{"compound": "organosilicate glass (SiCOH) with one methyl group to each Si (modelled as Si22C22O33H66)", "system": "reaction Si-O + H2O → Si-OH + H-O of one molecule with one Si-O bond, at one 1.63 Å bond picked as typical, with the attacked Si bonded to 3 O and 1 C, and the leaving O to 2 Si at an angle of 130° to the bond", "method": "r²SCAN on r²SCAN+rVV10 geometries", "remark": "the same calculation in r2SCAN+rVV10 missed its lab check on reaction energies; the glass is a bond-switching model", "reaction energy (from the free gas and the empty glass, negative if favourable) [eV]": 0.17}